Calculated properties

Compound & Space group & System & Method & Remark & Result & lab value \\
\hline
tetragonal U2Pt2Sn intermetallic & P42/mnm & - & DFT-r2SCAN & the magnetic order is undecided & magnetic moment 0.02 μB per atom & - \\
tetragonal V3Cr2C2H4 & I4/mmm & - & DFT-PBE & - & shear modulus 118 GPa; Young's modulus 293 GPa & - \\
tetragonal InSnTe (indium tin telluride) & P4/nmm & - & r2SCAN+rVV10 & - & magnetic moment 0.00 μB per atom & - \\
orthorhombic Ca2Cu3O5 (calcium copper oxide) & Cmmm & - & DFT-r2SCAN & - & volume 11.7 Å³ per atom & - \\
Np2AsTe & R-3m & - & DFT-PBE & - & volume 27.5 Å³ per atom & - \\
hexagonal La2Rh9B6 (lanthanum rhodium boride) & P6/mmm & - & DFT-PBE & - & density 8.81 g/cm³; energy above competing phases -74 meV/atom; cohesive energy 6.38 eV/atom; states at Fermi level 0.24 per eV per atom & - \\
rock-salt lithium hydride & - & - & DFT-PBE & - & bulk modulus 36 GPa & bulk modulus = 35.7 GPa (NaCl structure) \\
Y2MnS4 & Cmc21 & - & DFT-PBE & - & formation energy -1.64 eV per atom & - \\
BiCuPd2O6 & Cmmm & - & r2SCAN+rVV10 & - & calculated band gap 0.00 eV & - \\
monoclinic V3O7 (trivanadium heptaoxide) & P21/m & - & r2SCAN+U & the magnetic order is undecided & largest atomic moment 0.71 μB; magnetisation 0.08 T; lead of parallel spins over the best other order 0.7 meV per magnetic atom & - \\
monoclinic K2P4O11 & C2 & - & DFT-r2SCAN & - & formation energy -2.31 eV per atom & - \\
tetragonal AgInAt2 & I4/mcm & - & DFT-HSE06 & - & formation energy -0.33 eV per atom & - \\
orthorhombic Ta5PtB4 (tantalum platinum boride) & Pmmn & - & DFT-PBE & - & volume 12.5 Å³ per atom & - \\
tetragonal BeP2O6 (beryllium polyphosphate) & P43212 & - & PBE0 & - & calculated least direct gap 8.73 eV; density 2.50 g/cm³ & - \\
orthorhombic NaMnCl4 (sodium manganese chloride) & Fdd2 & - & DFT-r2SCAN & - & volume 24.1 Å³ per atom & - \\
rhombohedral Sr2Y2As3Cl & R-3m & - & r2SCAN+rVV10 & - & density 4.69 g/cm³; energy above competing phases 34 meV/atom; cohesive energy 4.77 eV/atom & - \\
anti-CdCl2-type dicesium oxide & - & - & an optimally tuned hybrid (PBE-based, with a spin-orbit correction) & - & calculated excess of the least direct gap over the band gap, by the optimally tuned hybrid 0.62 eV & - \\
AlVO4 & I-4 & - & DFT-r2SCAN & - & volume 20.4 Å³ per atom & - \\
tetragonal NaLi2Cl3 (sodium lithium chloride) & P42/mnm & compare: mixture & PBE against the same mixture & - & energy in PBE above the mixture of its competing phases 11 meV per atom & - \\
cubic Cs2SBr6 & Fm-3m & - & DFT-HSE06 & - & calculated band gap 2.24 eV & - \\
tetragonal SnF4 (stannic fluoride) & I41/amd & - & r2SCAN+rVV10 & - & shear modulus 48 GPa; Young's modulus 121 GPa & - \\
monoclinic YThPSe3 & P21/m & - & r2SCAN+rVV10 & - & formation energy -1.81 eV per atom & - \\
monoclinic ordered RhGe0.5Si0.5 & P21/m & - & DFT-r2SCAN & - & density 8.86 g/cm³; energy above competing phases 2 meV/atom; cohesive energy 5.56 eV/atom; states at Fermi level 0.41 per eV per atom & - \\
monoclinic ordered Mg0.5Zn0.5CN2 & C2/m & - & DFT-HSE06 & - & volume 10.8 Å³ per atom & - \\